bare rutile GeO2(110), etch step NF3(g) → F (on 1 Ge) + NF2 (on 1 O) (NF3 breaking its N-F bond), 1.07 nm² cell by r²SCAN+rVV10 (remark: sensitive to the slab's thickness; charges from the smooth valence density) => Bader charge on the reacting Ge in the TS 2.58 e, Bader charge on the reacting O in the TS -1.23 e, Bader charge on the reacting N in the TS 0.94 e, Bader charge on the reacting F in the TS -0.55 e
HfO₂ (amorphous, 6.7 surface F per nm²), surface F atom (bonded to 2 Hf, and to Hf of the adsorbate; 2.0 Å below the adsorbate-free surface's top heavy atom) beside intact adsorbed Hf(NMe2)4, coverage 0.84 per nm² by r²SCAN on r²SCAN+rVV10 geometries (remark: one small patch, and a learned potential made the glass; the surface is metastable, as it has a lower form) => Bader effective charge of fluorine in the ground state -0.79 e, final-state Bader charge of F, including the core-hole charge -0.04 e